First-principles data

Crystal; Case; Method; Remark; Bulk-based electron affinity of the surface with the higher vacuum level [eV]; Bulk-referenced electron affinity (lower-vacuum-level side) [eV]
vacuum-separated Hf0.5Zr0.5O2 (101) slab containing 5 cation planes and constructed from the tetragonal structure (space group P42/nmc); indexing cell 3.6 × 3.6 × 5.2 Å, alternate-plane Hf/Zr order, substitution per face: 1 × (2 F for one O) per 45 Å²; r2SCAN+rVV10; "not checked against measurements; the k-mesh can miss a band edge"; 3.61; 3.58